Simulation summary

According to r2SCAN+rVV10, the band of the antisymmetric C-H stretch of CH3 bonded to Si (6 modes per cell) at the reacting site after the step O-H* + SiMe3(NMe2) → O-SiMe3* + HNMe2 on α-quartz SiO2(10-10) with 7.6 vicinal silanols per nm² (1.3 nm² cell) (remark: such values missed their lab check in r2SCAN+rVV10; the product may have lower forms) has an intensity-weighted mean harmonic frequency of 3100 cm-1, a Morse-corrected vibrational frequency of 2975 cm-1 and a harmonic frequency ω of the deuterated analog (D for H) of 2292 cm-1.